crystal & space group & method & result \\
\hline
Pb2Hg3ZnS6 & P3m1 & PET-OMat-S (machine-learned potential) & heat of formation -0.28 eV/atom \\
TaNbCo$_{4}$Al$_{2}$ & P4/mmm, No. 123 & PBEsol+DMFT & calculated band gap 0.00 eV \\
TiFePd$_{2}$ & I4/mmm, No. 139 & EAM (force field) & bulk modulus B$_{0}$ 154 GPa \\
CaGa$_{2}$AsPO$_{7}$ & R3, No. 146 & HSE & calculated band gap 4.95 eV \\